First-principles data

low-density a-InGaZnO4 (ρ = 5.53 g/cm³), O atom (neighbours Ga at 1.88 Å (which has 4 O), Zn at 1.96 Å (4 O), In at 2.40 Å (6 O), In at 2.41 Å (6 O)), defect-free, quenched sample 3, 1 eV broadening, energy scale calibrated to ZnO's measured peak; LAK with a full core hole on r2SCAN geometries (remark: not checked against measurements; a learned potential made the glass); peak cross-section of the O K-edge absorption (1st of 2 peaks) 1.00 Mb; peak cross-section of the O K-edge absorption (2nd of 2 peaks) 0.75 Mb